First-principles data

## RbGdIn₂I₆ (rubidium gadolinium indium iodide) (space group R3)
PBEsol results
remark: without LO-TO splitting
maximum zone-center phonon frequency (no LO-TO splitting): 127 cm^-1

## Ru₂NiGa intermetallic (space group P4/mmm)
HSE06 results
formation energy: -0.10 eV/atom

## antifluorite dilithium telluride (space group Fm-3m), -1% (001) biaxial strain
rev-vdW-DF2 results
strain-induced change in total energy: 0.814 meV atom⁻¹
mean in-plane stress σ∥ (positive = tensile): -0.580 GPa

## Rb₂MgI₃Cl (space group Immm)
r2SCAN+D3(BJ)-ATM results
static dielectric constant: 8.5

## ordered Zn₀.₂Cd₀.₈S₀.₄Se₀.₆ (space group R3m), +1% (0001) biaxial strain
PBEsol results
remark: without LO-TO splitting
maximum zone-center phonon frequency (no LO-TO splitting): 288 cm^-1

## Cu₂Ga₂O₅ (copper gallium oxide) (space group R3m)
r2SCAN+D3(BJ) results
volume per atom: 10.7 A^3/atom

## BaMgTe2 (space group Cmcm)
MGGAC results
computed energy gap: 2.20 eV

## MgBeSnPbP2As2 (space group P1)
PBEsol results
formation energy: -0.13 eV/atom

## SrTiSb (strontium titanium antimonide) (space group I4/mmm), +0.5% (110) biaxial strain
PBEsol results
softest optical mode frequency at q = 0 (negative if unstable): 80.17 cm^-1

## ordered Hf₀.₅Zr₀.₅O₂ (space group Cmmm), at a pressure of 6 GPa
r2SCAN results
remark: without LO-TO splitting
maximum zone-center phonon frequency (no LO-TO splitting): 827 cm^-1

## V₃TiRh₂ intermetallic (space group P4mm)
PET-OMat-S (machine-learned potential) results
volume per atom: 14.1 A^3/atom

## Nb₄VCrC₂N₄ (space group Cm), -3% (100) biaxial strain
PET-OMAD-S (machine-learned potential) results
strain-induced change in total energy: 39.86 meV atom⁻¹
mean in-plane stress σ∥ (positive = tensile): -21.97 GPa

## CuSi₂P₃ (space group Imm2), -3% (100) biaxial strain
mBEEF results
volume per atom: 17.0 A^3/atom

## Rb₂ThAu₂Se₄ (rubidium thorium gold selenide) (space group C2/m)
r2SCAN results
crystal density: 6.883 g/cm3
average nearest-neighbour interatomic distance: 2.818 angstrom
cell length a: 16.21 angstrom
cell length b: 4.360 angstrom
c-axis length: 8.097 angstrom
β (conventional cell): 110.2 °

## Li2CdGeS3Se (space group Cm)
PBEsol results
computed energy gap: 1.86 eV

## Al2WO6 (space group P-31m), at 7.5 GPa
PBEsol results
remark: without LO-TO splitting
maximum zone-center phonon frequency (no LO-TO splitting): 891 cm^-1

## HfTa2Mo (space group P4/mmm)
PBEsol results
crystal density: 14.77 g/cm3
average nearest-neighbour interatomic distance: 2.804 angstrom
cell length a: 3.223 angstrom
c-axis length: 6.887 angstrom
mean distance between the hafnium site and the 14 closest atoms: 3.112 angstrom

## BaAgSi₂P₃ (space group P2₁/m)
r2SCAN results
remark: without LO-TO splitting
maximum zone-center phonon frequency (no LO-TO splitting): 497 cm^-1

## GeSi7 (space group P-4m2), +3% biaxial strain in the (001) plane
LDA results
volume per atom: 20.7 A^3/atom

## Ta₂NbAsP₂ (space group Amm2)
r2SCAN+D3(BJ) results
volume per atom: 16.1 A^3/atom

## W₅MoN₆ (tungsten molybdenum nitride) (space group P-62m)
BEEF-vdW results
mean density of states in a window of roughly ±0.4 eV centred on EF: 0.574 states/eV per atom

## ilmenite cadmium metastannate, +0.75% uniaxial deformation along [11-20]
r2SCAN results
softest optical mode frequency at q = 0 (negative if unstable): 108.3 cm^-1
⟨ε∞⟩: 4.344
orientationally averaged refractive index in the long-wavelength limit: 2.084

## potassium hexaiodotellurate(IV) (space group Fm-3m)
r2SCAN results
remark: doubtful
hole conductivity effective mass (directional harmonic mean): 0.856 m₀

## barium magnesium tungstate (space group Fm-3m), constrained to the Ba₂CdWO₆ lattice
PBEsol results
softest optical mode frequency at q = 0 (negative if unstable): 88.61 cm^-1
⟨ε∞⟩: 4.516
orientationally averaged refractive index in the long-wavelength limit: 2.125
birefringence (ne − no): 0.000

## AuIrS₂ (gold iridium sulfide) (space group R-3m), -1% uniaxial deformation along [0001]
HSE06 results
computed minimum direct band gap: 2.652 eV
strain-induced change in total energy: 1.619 meV atom⁻¹
uniaxial stress σ (positive in tension): -2.676 GPa

## cubic lutetium digermanate
PBEsol results
remark: without LO-TO splitting
maximum zone-center phonon frequency (no LO-TO splitting): 755 cm^-1

## HfAgCuIn (space group F-43m)
r2SCAN results
crystal density: 10.98 g/cm3
average nearest-neighbour interatomic distance: 2.837 angstrom
cell length a: 6.552 angstrom
mean distance between the hafnium site and the 8 closest atoms: 2.837 angstrom

## TiNbAlN (space group P-6m2)
PBEsol results
remark: without LO-TO splitting
maximum zone-center phonon frequency (no LO-TO splitting): 589 cm^-1

## CaV₂O₅ (calcium vanadium oxide) (space group Pmmn)
PBEsol+DMFT results
largest lasting magnetic moment of any d shell in the paramagnetic regime: 0.988 Bohr magnetons
maximum short-time (τ = 0) d-shell moment: 1.576 Bohr magnetons

## CaCdSe₂ (calcium cadmium selenide) (space group R-3m)
AM05 results
B0: 59 GPa

## GaPS₂Se₂ (space group P1)
r2SCAN results
formation energy: -0.45 eV/atom

## RhNiP (rhodium nickel phosphide) (space group F-43m)
r2SCAN results
ρ(300 K): 10.8 uOhm cm